Calculated properties

| compound | symmetry | case | theory | result |
|---|---|---|---|---|
| HgIn (112̄0) | R3̄m | 11.1 Å film | DFT (PBE) | density of states within about 0.2 eV of the Fermi level 0.498 states/eV per atom |
| NbH (001) | I4/mmm | 11.8 Å film | DFT (PBEsol) | work function 3.8 eV |